DFT results

compound & space group & case & method & remark & substitution energy E$_{sub}$ [eV] \\
\hline
MoPt2Si3 & Pmc21 & Zn substituting for Pt (5-fold site), 1 in 8 & PET-MAD-S 1.6 (machine-learned potential) & - & 1.83 \\
hexagonal perovskite CsMgCl$_{3}$ & - & Ba substitutional on Cs, sublattice concentration 1/6 & DFT (PBE) & - & 1.77 \\
Zr$_{2}$AlN MAX phase & - & B substitutional on N, sublattice concentration 1/8 & WC & doubtful: it includes the strain energy of another functional's geometry & 3.05 \\
Hf2CO & R-3m & Ta substituting for Hf, 1 in 14 & PET-OMAD-S (machine-learned potential) & - & 1.36 \\
ZnS & Cm, No. 8 & Sb substitutional on S (site 1 of 5), sublattice concentration 1/15 & DFT (LDA) & doubtful: it includes the strain energy of another functional's geometry & 3.84 \\
Ti$_{3}$Nb$_{2}$N$_{5}$ & C2/m, No. 12 & C substitutional on N (site 3 of 3), sublattice concentration 1/15 & vdW-DF-cx & doubtful: it includes the strain energy of another functional's geometry & 1.87 \\
ScTaO4 & Cmmm & W substituting for Ta, under -3% of biaxial strain in the (100) plane ({110} on the underlying tetragonal axes), 1 in 4 & DFT (PBE) & doubtful: it includes the strain energy of another functional's geometry & 3.12 \\
Al$_{2}$GaN$_{3}$ & P3m1, No. 156 & Mg substitutional on Al (site 1 of 4), sublattice concentration 1/16 & SevenNet-l3i5 (machine-learned potential) & - & 2.59 \\
LaCu$_{2}$ & P6/mmm, No. 191 & Na substitutional on La, sublattice concentration 1/12 & DFT (PBEsol) & - & 1.76 \\
ordered W$_{0.5}$Mo$_{0.5}$Te$_{2}$ & P$\bar{6}$m2, No. 187 & Sc substitutional on Mo, sublattice concentration 1/4 & PET-OMat-S (machine-learned potential) & doubtful: it includes the strain energy of another functional's geometry & -0.57 \\
thortveitite-type Mg2As2O7 & C2/m & Si substituting for As, 1 in 6 & DFT (LDA) & doubtful: it includes the strain energy of another functional's geometry & -2.71 \\
In$_{2}$Ga$_{3}$AlAs$_{6}$ & Pm, No. 6 & Cd substitutional on Ga (site 1 of 3), sublattice concentration 1/6 & DFT (PBEsol) & - & 1.03 \\
proustite (Ag$_{3}$AsS$_{3}$) & - & Sb substitutional on As, sublattice concentration 1/4 & MACE-MPA-0 (machine-learned potential) & - & -0.22 \\
ordered Ga$_{0.75}$Al$_{0.25}$P & P$\bar{4}$m2, No. 115 & Si substitutional on P (next to 4 Ga), sublattice concentration 1/16 & DFT (PBE) & - & 1.76 \\
In$_{3}$Ga$_{3}$P$_{4}$As$_{2}$ & P3m1, No. 156 & S substitutional on As (next to 4 In), sublattice concentration 1/6 & PBE+D3 & doubtful: it includes the strain energy of another functional's geometry & -0.43 \\
B2 MnZn & - & Cd substitutional on Zn, sublattice concentration 1/16 & MACE-MPA-0 (machine-learned potential) & - & 0.78 \\
HfTaNbC3 & I4mm & Ti substituting for Nb, 1 in 5 & RPBE & doubtful: it includes the strain energy of another functional's geometry & -0.59 \\
VSi$_{2}$ & P3$_{1}$12, No. 151 & As substitutional on Si, sublattice concentration 1/18 & DFT (LDA) & doubtful: it includes the strain energy of another functional's geometry & 0.51 \\
Sr2ZnN2 & I4/mmm & Ag substituting for Zn, 1 in 5 & DFT (PBEsol) & - & 1.39 \\
Li3NbS4 & P-43m & Ag substituting for Li, 1 in 12 & DFT (r2SCAN) & - & 1.91 \\
ScInSi2O7 & C2 & Zn substituting for In, 1 in 4 & SevenNet-l3i5 (machine-learned potential) & - & 1.74 \\
Y$_{2}$CoAgSb$_{2}$ & R3m, No. 160 & Au substitutional on Ag, sublattice concentration 1/4 & DFT (PBE) & doubtful: it includes the strain energy of another functional's geometry & -0.81 \\
In$_{3}$GaAl$_{2}$N$_{6}$ & P1, No. 1 & O substitutional on N (site 2 of 6), sublattice concentration 1/12 & DFT (PBEsol) & doubtful: it relaxed to a cell whose proportions differ from the given one's by over 8% & -1.95 \\
NaScO2 & R-3m & Pb substituting for Na, under +4.5% of biaxial strain in the (0001) plane, 1 in 7 & MACE-MPA-0 (machine-learned potential) & - & 2.85 \\